Simulation summary

When the etch step (*N)2SiF2 + H2O(g) → (*N)SiF2(OH) + *NH (H2O breaking the Si-N back bond; once the site has reacted with 1 HF; the site also has a dative bond to *NH2) on β-Si3N4(0001) surface with 6.0 F atoms and 6.0 NH groups per nm² (A_cell = 1.50 nm²) is calculated with HSE06-D3(BJ)//r²SCAN+rVV10 (remark: r2SCAN+rVV10 missed its lab check on barriers; a higher saddle may lie on the way; a lower path may exist), the activation barrier (from the adsorbed state) is 1.18 eV and the transition-state energy (relative to the separated reactants) is 0.81 eV.
When a B_i center in dititanium nitride [No. 136] (ground-state configuration, B adjacent to 6 Ti and 2 N) is calculated with r²SCAN, the Bader charge of B is -1.66 e and the Bader volume of B is 12.9 Å³.